Computed values

We ran r²SCAN on HSE06 geometries on a Zr vacancy defect neighboring W substituting for Hf in ordered Hf0.5Zr0.5O2 (space group Pc, #7) (polar orthorhombic phase, Hf and Zr in alternate (001) planes, charge -1, spin 1/2, about C1 symmetry, nucleus: Zr with 7 O at 2.04 to 2.31 Å, 3.22 Å from the atom with the most spin) (remark: this charge is never the stable one; the isotropic part lacks core polarization; in a test radical the isotropic part was over 25% off the all-electron value) and found that its axial ⁹¹Zr hyperfine coupling b (A∥ = a + 2b) is -0.16 MHz.